DFT results

NbNaO$_{2}$ (P-6m2, #187) by GGA-PBEsol -> effective mass of electrons 0.89 m_0
CH3F2NOS (P-1), at 0.5 GPa by rVV10 (remark: doubtful: two programs disagree under rVV10) -> directionally averaged hole effective mass (harmonic mean) 5.235 m_0
4H-GeC by r2SCAN+D3(BJ)-ATM -> ε(0) 10.5
Al$_{2}$In$_{3}$As$_{2}$Sb$_{3}$ (Cm, #8) by vdW-DF2 (remark: doubtful: it includes the strain energy of another functional's geometry) -> formation energy from the elements -0.20 eV atom⁻¹
SbGaS$_{2}$Se (Cmc2$_{1}$, #36) by rev-vdW-DF2 -> strong-absorption edge at α = 10 × 10⁴ cm⁻¹ 1.962 eV, R at 589 nm 37.92 %, refractive index n (λ = 589 nm) 4.104, imaginary refractive index (589 nm) 0.625, refractive index n (λ = 193 nm) 1.428, imaginary refractive index (193 nm) 1.844
SrO4 (C2/c) by GGA-PBEsol -> volume 12.2 Å^3/atom
GaInAu$_{2}$Te$_{4}$ (I-42m, #121), lattice fixed to that of Ag$_{2}$InGaTe$_{4}$ by GGA-PBEsol -> average nearest-neighbor distance ⟨d$_{NN}$⟩ 2.705 Å, mean distance between the gold site and the 4 closest atoms 2.705 Å
Ir$_{2}$NpGe$_{2}$ (I4/mmm, #139) by HSE -> calculated band gap 0.00 eV
AcLaBa$_{2}$O$_{4}$I$_{2}$ (Amm2, #38) by r²SCAN -> formation energy from the elements -3.14 eV atom⁻¹
Ba3MnSb2O6 (P-3m1) by HSE12s -> net magnetization 0.37 μB/atom
CuAg (P4/mmm, #123) by r²SCAN (remark: doubtful) -> Fermi-surface average of v$_{F}$ 12.39 10⁵ m/s
CuZnGa$_{2}$In$_{2}$O$_{8}$ (Pm, #6), under uniaxial strain of -2% in the [010] direction by HSE -> calculated band gap 1.91 eV